DFT results

## NbVMn2(110) slab in No. 123, d_slab = 4.1 Å
r²SCAN results
remark: doubtful
density of states within about 0.2 eV of the Fermi level: 0.874 states/eV per atom
spin polarisation near the Fermi level: -22.15 %
largest spin moment on one atom: 3.106 μB

## Mg2HfZn3, (101) film, ~12 Å thick ({310} of the parent cubic lattice), outermost Mg replaced by Li
HSE12+SOC results
density of states within about 0.2 eV of the Fermi level: 0.361 states/eV per atom

## Pt2Ni3B2 in No. 12
HSE results
density of states within about 0.2 eV of the Fermi level: 0.297 states/eV per atom

## LaNiCuSi2, (100) film, thickness t ≈ 8 Å (ordered-cell indices)
SOGGA results
density of states within about 0.2 eV of the Fermi level: 0.632 states/eV per atom

## HfNbCoSi2 in C2/m, (010) surface, 7.6 Å film
SG4 results
density of states within about 0.2 eV of the Fermi level: 0.801 states/eV per atom

## Nb4AlB(101) slab in No. 124, d_slab = 3.9 Å
r²SCAN results
density of states within about 0.2 eV of the Fermi level: 0.720 states/eV per atom

## Ba2Ag in P-3m1, (10-10) surface, 16.4 Å film
GGA-PBEsol results
density of states within about 0.2 eV of the Fermi level: 1.025 states/eV per atom

## CaIr2SiGe(100) slab in No. 129, d_slab = 4.1 Å
DFT-LDA results
density of states within about 0.2 eV of the Fermi level: 0.526 states/eV per atom

## MgPd6Zn5 in Cmmm, (010) surface, 6.1 Å film
GGA-PBEsol results
density of states within about 0.2 eV of the Fermi level: 0.428 states/eV per atom

## Sc3MnC3(001) slab in No. 63, d_slab = 9.3 Å
r²SCAN results
density of states within about 0.2 eV of the Fermi level: 0.511 states/eV per atom

## Hf3VS4Se4 in No. 6, sheet, 2L
BEEF-vdW results
density of states within about 0.2 eV of the Fermi level: 0.382 states/eV per atom
spin polarisation near the Fermi level: 89.45 %
largest spin moment on one atom: 1.204 μB

## Ti4Al(100) slab in No. 74, d_slab = 6.6 Å
rev-vdW-DF2 results
density of states within about 0.2 eV of the Fermi level: 1.648 states/eV per atom

## Sc2Mn2Ga2C(010) slab in No. 12, d_slab = 4.9 Å
GGA-PBEsol results
density of states within about 0.2 eV of the Fermi level: 0.829 states/eV per atom
spin polarisation near the Fermi level: -18.20 %
largest spin moment on one atom: 2.173 μB

## BaLaPd2Ga2 in No. 164
BEEF-vdW results
density of states within about 0.2 eV of the Fermi level: 0.740 states/eV per atom

## TaNb2(010) slab in No. 65, d_slab = 6.9 Å
GGA-PBEsol results
density of states within about 0.2 eV of the Fermi level: 1.343 states/eV per atom

## BaCaSb in P4/nmm, (101) surface, 12.9 Å film
HSE12s results
density of states within about 0.2 eV of the Fermi level: 0.821 states/eV per atom

## TaPt5, (110) film, about 14 Å thick ({311} on the underlying cubic axes)
GGA-PBEsol results
density of states within about 0.2 eV of the Fermi level: 0.655 states/eV per atom

## Fe2PtPdNi2 in P4/mmm, (110) surface, 3.7 Å film
HSE results
density of states within about 0.2 eV of the Fermi level: 0.340 states/eV per atom
largest spin moment on one atom: 3.423 μB

## LaCoGe3 in No. 107
r²SCAN results
density of states within about 0.2 eV of the Fermi level: 0.354 states/eV per atom

## Ir4Cu in I4/m
GGA-PBEsol results
density of states within about 0.2 eV of the Fermi level: 0.863 states/eV per atom

## VMo in Fd-3m
LDA+SOC results
density of states within about 0.2 eV of the Fermi level: 0.802 states/eV per atom

## NbRuAu in No. 63
GGA-PBEsol results
density of states within about 0.2 eV of the Fermi level: 0.504 states/eV per atom
shear modulus (Hill average): 70.26 GPa
Young's modulus (Hill average): 190.4 GPa
Poisson's ratio (Hill average): 0.355
longitudinal speed of sound in a polycrystal: 4.802 km/s
transverse speed of sound in a polycrystal: 2.276 km/s

## HfTaC2(100) slab in No. 129, d_slab = 9.6 Å
HSE results
density of states within about 0.2 eV of the Fermi level: 0.294 states/eV per atom

## RuCo6 in R-3, (10-11) surface, 4.1 Å film
r2SCAN+rVV10 results
density of states within about 0.2 eV of the Fermi level: 0.917 states/eV per atom
spin polarisation near the Fermi level: -71.74 %
largest spin moment on one atom: 2.161 μB

## Mg5In6Al(001) slab in No. 71, d_slab = 20.4 Å
HSE results
density of states within about 0.2 eV of the Fermi level: 0.359 states/eV per atom

## NiAgAl2(110) slab in No. 123, d_slab = 6.1 Å
TM results
remark: doubtful
density of states within about 0.2 eV of the Fermi level: 0.242 states/eV per atom

## PtNi3(10-10) slab in No. 166, d_slab = 6.0 Å
BEEF-vdW results
density of states within about 0.2 eV of the Fermi level: 1.660 states/eV per atom
spin polarisation near the Fermi level: -73.99 %
largest spin moment on one atom: 0.846 μB

## Y3ZnGa2 in P-3m1, (10-10) surface, 4.3 Å film
HSE results
remark: doubtful
density of states within about 0.2 eV of the Fermi level: 0.620 states/eV per atom

## MnZrS3(001) slab in No. 11, d_slab = 14.4 Å
DFT-LDA results
density of states within about 0.2 eV of the Fermi level: 0.226 states/eV per atom
spin polarisation near the Fermi level: 25.34 %
largest spin moment on one atom: 4.191 μB

## HfZr4Ag(110) slab in No. 123, d_slab = 8.8 Å
r²SCAN results
density of states within about 0.2 eV of the Fermi level: 1.479 states/eV per atom

## Y3ScAg2(110) slab in No. 123, d_slab = 10.0 Å
HSE results
density of states within about 0.2 eV of the Fermi level: 0.746 states/eV per atom

## Sr4SnP(101) slab in No. 123, d_slab = 13.1 Å
HSE12 results
density of states within about 0.2 eV of the Fermi level: 0.473 states/eV per atom